[DFT-PBEsol] orthorhombic NiPtGeSi (space group #31), at the lattice parameters of IrPtGeSi: average DOS within approximately ±0.2 eV of the Fermi level = 0.341 states/eV per atom
[SCAN] tetragonal Pb2ScTaO6 (space group #123) (remark: doubtful: it includes the strain energy of another functional's geometry): E_form = -2.58 eV atom⁻¹
[rSCAN] rhombohedral W4Mo (space group #166), under biaxial strain of +2% in the (0001) plane, other dimensions fixed: average DOS within approximately ±0.2 eV of the Fermi level = 0.422 states/eV per atom
[DFT-r2SCAN] monoclinic Cd4ZnHgTe6 (space group #6), uniaxial [010] strain of +2.25%: lattice constant a = 7.867 Å, unit-cell parameter b = 4.684 Å, c = 11.19 Å, density ρ = 5.966 g/cm³, average nearest-neighbor distance = 2.781 Å, distance from tellurium to the closest atom in its first coordination shell = 2.659 Å